Simulation summary

Calculations on gaseous MnI3⁻ (sextet, anion of: manganese triiodide) with ωB97X-D3(BJ) yield a distance from the manganese centre to a ligand iodine atom of 2.610 angstrom and an I–Mn–I angle of 120 °.